First-principles data

compound, case, functional, remark, "Zr 3d5/2 core ionization energy (relative to the vacuum level of the surface with no adsorbate, calibrated using one experimental peak) [eV]"
clean monoclinic ZrO₂(1̄11) surface, "surface Zr atom (bonded to 6 O, and to O of the adsorbate; 1.1 Å below the adsorbate-free surface's top heavy atom) beside reacted SOCl2 (split into ClOS (on O and Zr) and Cl (on Zr)), surface concentration Γ = 0.75 nm⁻²", PBEsol ΔSCF on r²SCAN+rVV10 geometries, "its lab check passed, but had no case like this; its calibration, in a metal, may not carry over; other products may be lower; less sure for a transition metal in a compound", 186.62